{"compound": "F-43m CdTe(110) on P42/nmc ZrO2(100)", "method": "r²SCAN+rVV10 with HSE06 band edges", "valence band offset (film relative to the substrate) [eV]": 2.71, "conduction band offset (film relative to the substrate) [eV]": -1.69}
{"compound": "F4̄3m GaP(110)/C2/m AlNbO₄(201̄) interface", "method": "r²SCAN+rVV10 with HSE06 band edges", "valence band offset (film relative to the substrate) [eV]": 2.11, "conduction band offset (film relative to the substrate) [eV]": -0.79}
{"compound": "Fm3̄m CrN(100)/I4₁/amd TaBO₄(100) interface", "method": "r²SCAN+rVV10 with HSE06 band edges", "valence band offset (film relative to the substrate) [eV]": 2.87, "conduction band offset (film relative to the substrate) [eV]": -0.80}
{"compound": "P-4m2 HgCdTe2(100) [zincblende (110)] on P-4m2 InGaSb2(100) [zincblende (110)], fit 3", "method": "r²SCAN+rVV10", "remark": "not checked against measurements", "valence band offset (film relative to the substrate) [eV]": -0.51, "conduction band offset (film relative to the substrate) [eV]": -0.31}